Co2Fe3Ti(PO4)6 (R3, No. 146) by HSE06 hybrid DFT → calculated direct band gap 1.43 eV
Hf-Ti-Sn compound Hf2Ti3Sn (Fmmm, No. 69) by r2SCAN meta-GGA → formation energy from the elements -0.17 eV/atom
Fe-Rh-Pd compound Fe2Rh3Pd (P4/mmm, No. 123) by r2SCAN meta-GGA → spectral reflectance R(λ) at 450 nm 60 %, spectral reflectance R(λ) at 550 nm 61 %, spectral reflectance R(λ) at 633 nm 63 %, spectral reflectance R(λ) at 650 nm 63 %
C7H10CuO10 (P-1, No. 2) by r2SCAN+rVV10 → avg. Bader vol. (Cu) 9.6 Å³, avg. Bader vol. (H) 2.4 Å³, avg. Bader vol. (C) 7.8 Å³, avg. Bader vol. (O) 15.2 Å³
V-Pt-Al compound V6PtAl (Pm-3, No. 200) by r2SCAN meta-GGA → magnetization M 0.00 μ_B/atom
In3IBr2 (I4/mmm, No. 139) by r2SCAN+rVV10 → V_zz at the I nucleus 0.75 ×10²¹ V/m², I quadrupolar asymmetry parameter η_Q 0.00, absolute value of the nuclear quadrupole coupling constant of iodine 12.5 MHz, max. NQR freq. (I) 3.76 MHz, V_zz at the Br nucleus -0.094 ×10²¹ V/m², Br quadrupolar asymmetry parameter η_Q 0.00
rubidium sodium uranium iodide (Rb2NaUI6) (P2_1/c, No. 14) by r2SCAN+U → formation energy from the elements -1.53 eV/atom
scandium rhodium germanide (Sc3Rh2Ge4) (C2/m, No. 12) by r2SCAN meta-GGA → C11 172 GPa, C12 104 GPa, C13 66.2 GPa, C22 193 GPa, C23 77.0 GPa, C33 225 GPa